Calculated properties

trigonal Ge$_4$Ir in No. 152, Mg on the Ge site (MgGe) (site 2 of 3), substituted fraction x = 1/24 / r²SCAN / lattice parameter along the a axis 6.234 Å / lattice constant c 7.850 Å / ⟨d⟩ from the doped site to its 4 NNs 2.703 Å / relative change in volume per atom 0.810 %
monoclinic C$_2$N$_3$Ti$_3$Zr$_2$ in No. 12 / r²SCAN / lattice parameter along the a axis 10.43 Å / lattice parameter b 3.142 Å / lattice constant c 7.684 Å / lattice angle β of the conventional cell 119.9 deg